First-principles data

compound	symmetry	system	functional	result
tetragonal Ir₁₉Al₁₇Si₂₅	I4̄m2, No. 119	-	r²SCAN	net magnetic moment μ 0.00 Bohr magnetons per atom
trigonal Ca₃PbSnAs₂Se₂	P3̄m1, No. 164	-	r2SCAN+rVV10	theoretical band gap 0.53 eV
tetragonal CaLaN₃	I4₁md, No. 109	-	r²SCAN	E_f -0.99 eV per atom
monoclinic MnTaO₂N	Cc, No. 9	-	r2SCAN+rVV10	mass per unit volume 8.20 g/cm3; energy above the convex hull of competing phases 62 meV atom⁻¹; atomisation energy per atom 6.55 eV per atom
cubic SrPbAlTaO₆	F4̄3m, No. 216	N dopant on an O site (N_O)	r2SCAN, against HSE06's band edges	donor CTL below the CB minimum 3.39 eV; acceptor level above the VBM 1.32 eV; depth of the deepest energy level introduced by nitrogen 1.32 eV
SrLaAlTiO6	R3	-	HSE06	net magnetic moment μ 0.00 Bohr magnetons per atom
stumpflite (PtSb)	-	-	r²SCAN	bulk modulus B0 137 GPa
hexagonal CsNi₄Sc₁₆Ge₄Te₁₆	P6̄m2, No. 187	-	r2SCAN+rVV10	E_f -1.25 eV per atom
tetragonal Ir₆BeGa₄Al(001) surface	P4mm, No. 99	-	LDA	specific surface energy 2.01 J m-2
orthorhombic CuNi₂Se₆	Pnnm, No. 58	-	r²SCAN	E_f -0.26 eV per atom
rhombohedral ScTiNb₂C₃N	R3m, No. 160	-	r²SCAN	bulk modulus B0 271 GPa
monoclinic CaMgAl₄O₈	P2₁/m, No. 11	-	HSE06	optical permittivity ε_opt 3.17; lowest zone-center optical phonon frequency 120 cm⁻¹; highest zone-centre phonon wavenumber with the longitudinal-optical (LO) correction 856 cm⁻¹